With PBEsol, we obtain for Na2 S3 Se1 Si1 Sr1 in Cm a mean distance from the Na site to its 5 nearest neighbours of 2.900 Å. Calculations on NaAuS3 in C2/c with HSE06 yield a mean distance from the Na site to its 5 nearest neighbours of 2.963 Å.